Computed values

crystal, space group, method, result
GaGeMo6, Pm-3, r2SCAN, density 9.882 g/cm³; mean distance to the nearest neighbour 2.541 Å; lattice constant a 4.941 Å; mean distance from Ge to its 12 nearest neighbours 2.762 Å; mean distance from Ga to its 12 nearest neighbours 2.763 Å
CuMoNb2Ru4, P4/mmm, PBEsol, density 10.77 g/cm³; mean distance to the nearest neighbour 2.655 Å; lattice constant a 4.303 Å; lattice constant c 6.241 Å; mean distance from the Cu site to its 14 nearest neighbours 2.831 Å